Calculated properties

Mo3Al in Pm-3n, free-standing 0.97 nm diameter [100] nanowire, 24 atoms per repeat, as Al6Mo18, 300 K, current along the wire | RPBE on rescaled r2SCAN geometries (remark: not checked against measurements; functionals differ widely on its moments) | ballistic conductance G_b 5.56 G₀ | ballistic conductance normalised to cross-sectional area 0.577 ×10¹⁵ S/m² | bulk-normalized ballistic conductance per area 1.02 | conductivity relative to bulk at the same constant relaxation time 0.717 | percentage of ballistic conductance carried by majority-spin electrons 60 %
c(4×4)α reconstruction of clean GaAs(001), reaction Sb(CH3)3(g) → Sb(CH3)2* + CH3* (dissociative adsorption; Sb(CH3)2 goes to the Ga atom and CH3 to the As atom) at the two atoms of one dimer (bare Ga and bare As), middle dimer of the dimer group, 1.28 nm² slab cell | r2SCAN+rVV10 | d(Sb–Ga) at the TS (bond formed) 2.63 Å | d(C–As) at the TS (bond formed) 3.84 Å | R(Sb-C) in the transition-state geometry, bond broken 3.22 Å | lower bound on the imaginary frequency of the transition state 68 1/cm
amorphous oxide with a metal composition of In:Ga:Zn = 2:3:1, O atom (bonded to 2 In, 1 Ga and 1 Zn at 1.87 to 2.23 Å), sample 8, generated by quenching, no defect introduced | r2SCAN with semicore states (remark: such values missed their lab check; a learned potential made the glass) | NQCC C_Q for ¹⁷O 2.83 MHz
wurtzite GaN in P63mc, Os on Ga's site, charge +3, spin 1, about C3v symmetry, nucleus: Ga with 4 N at 1.93 to 2.00 Å, 5.18 Å from the atom with the most spin | r2SCAN on HSE06 geometries (remark: the isotropic part lacks core polarization; in a test radical the isotropic part was over 25% off the all-electron value) | ⁶⁹Ga isotropic hyperfine coupling -1.86 MHz | anisotropic part (A∥ − a_iso)/2 of the ⁶⁹Ga hyperfine interaction -0.06 MHz
amorphous In-Zn-O with In:Zn = 1:2, Zn atom (bonded to 4 O; 3.97 Å from the defect) at an O vacancy holding one H (charge +1; as H on metal; the missing O was bonded to 4 Zn; nearest metals Zn at 1.8 Å, Zn at 1.8 Å, Zn at 2.0 Å, Zn at 2.4 Å and Zn at 3.1 Å) | DFT-r2SCAN (remark: not checked against measurements; a learned potential made the glass; without the cell's charged background, about 0.2 eV higher per unit of positive charge; with the core hole its sign may differ) | initial-state zinc 1s core-electron binding energy minus its mean value in the film without defects -0.06 eV | ΔE_B(Zn 1s, initial state) with respect to the same site in the defect-free cell -0.01 eV
transition state for the gas-phase protolysis reaction Ta(OH)3I2 + H2O → Ta(OH)4I + HI, step 1 of 2 along the singlet reaction coordinate | ωB97X-D3(BJ) | scissile Ta–I bond distance 3.70 Å | Mayer bond index of the Ta-I bond that the reaction cleaves 0.25 | scissile H–O bond distance 1.01 Å | Mayer bond index of the H-O bond that the reaction cleaves 0.81 | tantalum–oxygen distance for the bond that the reaction forms 2.21 Å | tantalum-oxygen bond order from Mayer analysis for the bond that the reaction forms 0.48
single tungsten adatom at a close-packed step of Pt(100) | r2SCAN+rVV10 (remark: this method missed its lab check on metal adatoms; the program warned about an electronic state; one such structure, met by chance) | adsorption energy vs. the gas-phase atom in the incorporated or restructured geometry -9.194 eV
bare Si0.5Ge0.5(100), with buckled dimers (p(2×2)), intact adsorbed iPrOH, coverage 0.82 per nm² | r2SCAN on r2SCAN+rVV10 geometries (remark: one random arrangement of the alloy) | adsorbate-induced vacuum level shift relative to the adsorbate-free surface -0.77 eV
w-aluminum nitride, complex of a magnesium atom occupying an aluminum lattice site and an aluminum vacancy, charge 0, spin 1, about Cs symmetry, nucleus: Al with 4 N at 1.85 to 1.90 Å, 4.65 Å from the atom with the most spin, mean of 2 alike | DD-PBE0 on HSE06 geometries (remark: the ground state is unsure; may be spin-contaminated) | e²qQ/h of ²⁷Al 3.24 MHz | net spin within the atom's Voronoi cell -0.003 electrons
OH-covered SiO2 (101) surface (α-cristobalite model) with 4.9 (Si-O)3Si-OH groups per nm², etch step (*O)2(*S)SiF + HF(g) + NH3(g) → (*O)(*S)SiF2 + *OH + NH3(g) (HF breaking the Si-O back bond, with NH3 as the proton's relay; S in place of one of the site's O neighbours), 1.63 nm^2 surface supercell | RPBE//r2SCAN+rVV10 (remark: not checked against measurements; a better way to the gas may need less; the product is barely a minimum) | product desorption energy 0.03 eV
the gas-phase oxidative addition CoH(PF3)3 + CH4 → CoH2(CH3)(PF3)3 | r2SCAN-D4//ωB97X-D3(BJ) (remark: the same calculation in ωB97M-V missed its lab check on activation energies) | ΔH‡ (298 K, singlet path, vs. separated reactants) 18.0 kJ/mol
amorphous HfSiO4, reaction Si-O + CH3OH → Si-OCH3 + H-O of one molecule with one Si-O bond, at one 1.6 Å bond picked for a low transition state, with the attacked Si bonded to 4 O, and the leaving O to 2 Si at an angle of 130° to the bond | PBE0-D3(BJ) on r2SCAN+rVV10 geometries (remark: a learned potential made the glass; the molecule splits at another bond first; the attacked bond doesn't fully break) | calculated zone-center band gap of the reacted supercell 6.85 eV
polar orthorhombic (Pca21) Hf0.5Zr0.5O2 with Sc on 12.5% of the cation sites and compensating vacancies on 3.12% of the O sites, (111) film at -2% biaxial strain, one quasi-random Hf14Zr14Sc4O62 cell, lowest unconstrained path found for polarization reversal in 32 formula units | HSE06 on r2SCAN+rVV10 geometries (remark: not checked against measurements; the polar phase is strongly distorted) | ferroelectric switching energy barrier 9.9 meV per formula unit
diamond-cubic germanium, substitutional platinum impurity, at the measured lattice, charge +1, spin 1/2, about C3v symmetry, nucleus: Pt with 4 Ge at 2.41 Å, part of the defect and with the most spin | DFT-HSE06 (remark: transition-metal guests' couplings missed their lab check; sensitive to the k-mesh; much of the isotropic part may be the PAW potential's error; rough, as it's sensitive to the k-mesh; the orbital term is left out, and may be large) | ¹⁹⁵Pt hyperfine A-tensor eigenvalue closest to zero 227 MHz | platinum-195 hyperfine interaction principal value of second-largest magnitude -541 MHz | largest-magnitude principal value of the ¹⁹⁵Pt hyperfine tensor -541 MHz | ¹⁹⁵Pt isotropic hyperfine constant from core spin polarization -158 MHz
SiH3CH3* → SiH2CH3* + H* elementary reaction on Si-terminated MnP-type RhSi ((011) facet, axes b < a < c) with an F precoverage of 10.1 per nm², cell cross-section 1.58 nm^2 | harmonic transition-state theory on optB88-vdW//rev-vdW-DF2 (remark: the same calculation in rev-vdW-DF2 missed its lab check on clean surfaces' barriers; the surface itself rearranges; the layer rearranges into a lower form than its reference; the layer has a lower arrangement that the search missed; counts from the reactant's rearranged layer; may include a further rebuilding of the surface; the barrier may be too low, as DFT didn't follow the whole path) | log10 k_fwd (s⁻¹) at 200 °C 10.4 | log10 k_fwd (s⁻¹) at 300 °C 10.7 | log10 k_fwd (s⁻¹) at 400 °C 10.9
monoclinic hafnium oxide, complex of a calcium atom occupying a hafnium lattice site and a copper interstitial, charge +2, spin 1/2, about C1 symmetry, nucleus: Hf with 7 O at 2.04 to 2.23 Å, 2.1 Å from the atom with the most spin | DFT-HSE06 | net spin within the atom's Voronoi cell -0.006 electrons | d-orbital spin population in the atom's PAW sphere -0.007 electrons
single W adatom on Ni-substituted Cu(111) (Ni in 1/4 of the top layer) | RPBE (remark: the same calculation in r2SCAN+rVV10 missed its lab check on metal adatoms; the added element's arrangement is assumed) | E_b of the adatom relative to the free atom (negative = bound) -3.286 eV
molybdenum (Mo) in Im-3m, ordered alloy formed by replacing 1 out of every 16 Mo atoms with Be, charge-neutral Mo15Be cell with Pm-3m symmetry, uniaxial tensile loading along [100], all other stress components relaxed to zero | DFT-PBEsol | true stress in tension at 12.5% strain 25.4 GPa | true stress in tension at 13.8% strain 25.0 GPa | true stress in tension at 15% strain 23.2 GPa
gas-phase dissociative ionization e⁻ + Mo(CO)5(NMe3) → Mo(CO)5 + NMe3⁺ + 2 e⁻ | PBE0-D3(BJ)//ωB97X-D3(BJ) (remark: not checked against measurements) | thermochemical reaction threshold ΔE(0 K) 8.86 eV
monoclinic zirconia, complex of a lanthanum atom occupying a zirconium lattice site and a hydrogen interstitial, charge +1, spin 1/2, about C1 symmetry, nucleus: Zr with 7 O at 2.03 to 2.45 Å, 2.06 Å from the atom with the most spin | DFT-HSE06 (remark: a lower, rearranged state exists; the isotropic part is numerically unsure by about 3 MHz; the isotropic part lacks core polarization) | isotropic hyperfine parameter a for zirconium-91 14.5 MHz
reaction Hf(MeCp)(CH3)* → Hf(MeCp)* + CH3* on Si-terminated HfSi(210) (axes b < c < a) | optB88-vdW//rev-vdW-DF2 (remark: this method puts whole depositions too far uphill) | reaction energy at infinite separation of the adsorbed species 1.05 eV
amorphous Ga-Zn-O with Ga:Zn = 1:2, O atom (of a hydroxyl; neighbours Zn at 1.87 Å (which has 4 O), Zn at 1.93 Å (4 O); H at 0.972 Å; 0.97 Å from the defect) at interstitial H (charge +1; as a hydroxyl; nearest metals Zn at 2.4 Å, Zn at 2.5 Å, Ga at 2.6 Å, Zn at 2.7 Å and Ga at 3.4 Å) | LAK with a full core hole on r2SCAN geometries (remark: such values missed their lab check; a learned potential made the glass; includes a lasting rearrangement of the glass) | oxygen K-edge absorption threshold shift ΔE relative to the same atom in the absence of the defect 2.08 eV | ΔE_centroid (O K-edge XAS, relative to the same atom without the defect) 0.81 eV
aluminum antimonide (AlSb) in F-43m | DFT-r2SCAN | QTAIM atomic charge of Sb surrounded by 4 Al -1.75 e | QTAIM atomic charge of Al surrounded by 4 Sb 1.75 e
N on O's site near the interface of SiO2 on the polar faces of GaN, 6.0 Å into the amorphous SiO2 from interface 2, the N face, (000-1), of GaN against SiO2, at a site bonded to 2 Si | DFT-r2SCAN (remark: one site in one model; the same calculation in HSE06 missed its lab check) | 0/-1 CTL relative to the GaN VBM 2.27 eV
aqueous Ga-N scission with HF2⁻ as the etching species (Ga(NH2)2(NH3)-NHGa(NH2)2(NH3) cluster for GaN), extra explicit waters: 3, etchant: 1 M, path: new group binds to the metal first | LC-ωPBE-D3(BJ)/SMD//B3LYP-D4 (remark: this method missed its lab check; the metal has fewer neighbors than in many solids, so may react far more easily than its film; the metal may hold too few waters; ωB97M-V's barriers on metals are below measured ones; forms with a further bridge, which can be much lower, were left out) | activation free energy at 25 °C (largest rise from the reactants or any earlier minimum) 56.1 kJ/mol | log10 of the pseudo-first-order Eyring rate constant per bond in s⁻¹ at 25 °C and 1 mol/L etchant 3.0
amorphous Ga-Zn oxide (Ga:Zn = 1:1), O atom (bonded to 1 Ga and 3 Zn; 3.33 Å from the defect) at interstitial H (charge +1; as a hydroxyl; nearest metals Zn at 2.4 Å, Zn at 2.5 Å, Zn at 2.5 Å, Ga at 3.0 Å and Zn at 3.0 Å) | LAK on r2SCAN geometries (remark: such values missed their lab check; a learned potential made the glass) | NQCC C_Q for ¹⁷O 3.15 MHz
wurtzite-type AlN with lithium substituted on 2.08% and silicon on 4.17% of the cation sites, unstressed, one Al45Si2LiN48 SQS, uniform polarity inversion across the flat-layer hexagonal state | r2SCAN+rVV10 (remark: this method missed its lab check; real films switch at far lower fields) | intrinsic switching field from the maximum slope of the energy path, forward 30.8 MV/cm | intrinsic switching field from the maximum slope of the energy path, backward 31.0 MV/cm
Ru in P63/mmc, ordered alloy with Ti on 1 of 16 Ru sites, neutral Ru15Ti cell of symmetry P-6m2, in tension along [0001], other stresses relaxed | DFT-r2SCAN (remark: run without spin, though a magnetic state lies lower at the highest stress) | lateral strain normal to both the tensile axis and [2-1-10] at 15% elongation -2.8 %
clean Co(0001) surface, intact adsorbed H2O2, at a coverage of 1.19/nm² | r2SCAN on r2SCAN+rVV10 geometries (remark: at best metastable, as a reacted form is lower) | work function of the adsorbate-covered surface 4.97 eV
ordered Hf0.5Zr0.5O2 in Pc, complex of a nitrogen atom occupying an oxygen lattice site and a tantalum atom occupying a hafnium lattice site, polar o-phase, (001) planes stacked Hf/Zr/Hf/Zr, q = +2, O site with 2 × d(Hf–O) of 2.04–2.13 Å and 1 × d(Zr–O) of 2.17 Å | DFT-r2SCAN | Bader charge of one O atom 1.4 Å from the defect center -0.90 e | Bader charge of one O atom 2.1 Å from the defect center -1.29 e | Bader charge of one O atom 2.2 Å from the defect center -1.29 e | Bader charge of one O atom 2.5 Å from the defect center -1.30 e | Bader charge of one O atom 2.7 Å from the defect center -1.32 e | Bader charge of one Zr atom 2.8 Å from the defect center 2.65 e
TaBr5 adsorbed on Si-terminated TaSi2(10-12) precovered with 3.9 N(CH3)2 per nm², 1.53 nm² cell | optB88-vdW//rev-vdW-DF2 (remark: the same calculation in rev-vdW-DF2 missed its lab check on clean surfaces; it may split as it lands; an adsorbed state may be short-lived; it binds differently on the clean surface) | change in adsorption energy relative to the clean surface (positive = weaker binding) 1.05 eV
gas-phase conversion of SiHCl2OH to SiCl2(OH)2 via protonolysis by H2O with release of H2 | ωB97M-V//ωB97X-D3(BJ) (remark: this method missed its lab check on activation energies) | ΔH‡ (298 K, singlet path, vs. separated reactants) 127.7 kJ/mol